Simulation summary

1. Ca2NiIrN2 [P42/mnm]: DFT-r2SCAN EFG Vzz (Ir) -57.6 ×10²¹ V/m², asymmetry parameter of the electric field gradient at Ir 0.02
2. intermetallic Ba8RhPtAg2 [P2/m]: DFT-r2SCAN EFG Vzz (Pt) -9.15 ×10²¹ V/m², asymmetry parameter of the electric field gradient at Pt 0.28